Simulation summary

the reaction AlHBr* → AlH* + Br* on Mo(110) | harmonic transition-state theory on optB88-vdW//rev-vdW-DF2 (remark: the same calculation in rev-vdW-DF2 missed its lab check on barriers; a bond is so stretched that an adsorbate may be little more than its pieces; no saddle, as the path falls straight to the products) | log10 k_fwd (s⁻¹) at 200 °C 12.7 | log10 k_fwd (s⁻¹) at 300 °C 12.7 | log10 k_fwd (s⁻¹) at 400 °C 12.7
the reaction CH3C(O)2CHC(CH2)O* → CH3C(O)2CHC(CH)O* + H* on Ru(10-11) | harmonic transition-state theory on optB88-vdW//rev-vdW-DF2 (remark: the same calculation in rev-vdW-DF2 missed its lab check on barriers) | log10 k_fwd (s⁻¹) at 200 °C 4.4 | log10 k_fwd (s⁻¹) at 300 °C 6.0 | log10 k_fwd (s⁻¹) at 400 °C 7.1 | lg(k_rev/s⁻¹) at 300 °C, site-normalised, unit coverages 6.7
loss of one Cl atom from adsorbed SiCl4 to the Rh(111) surface, leaving SiCl3* and Cl* | harmonic transition-state theory on r2SCAN+rVV10//rev-vdW-DF2 (remark: the same calculation in rev-vdW-DF2 missed its lab check on barriers; the saddle is mainly another motion than the bond's breaking; the slab's lower magnetic state isn't used) | log10 k_fwd (s⁻¹) at 200 °C 9.6 | log10 k_fwd (s⁻¹) at 300 °C 10.1 | log10 k_fwd (s⁻¹) at 400 °C 10.4 | lg(k_rev/s⁻¹) at 300 °C, site-normalised, unit coverages -7.7 | base-10 logarithm of the reactive sticking coefficient at 300 °C 0.0
loss of one H atom from adsorbed CH2NH2 to the Ir(111) surface, leaving CHNH2* and H* | harmonic transition-state theory on r2SCAN+rVV10//rev-vdW-DF2 (remark: the same calculation in rev-vdW-DF2 missed its lab check on barriers) | log10 k_fwd (s⁻¹) at 200 °C 9.3 | log10 k_fwd (s⁻¹) at 300 °C 9.9 | log10 k_fwd (s⁻¹) at 400 °C 10.3 | lg(k_rev/s⁻¹) at 300 °C, site-normalised, unit coverages 7.1